DFT results

Compound, Symmetry, Case, Method, Surface energy γ [J/m²]
Na2CaI4, Cmmm, (010) surface, r2SCAN+rVV10, 0.23
BaLa2O4(100) slab, Fd-3m, -, DFT-r2SCAN, 0.84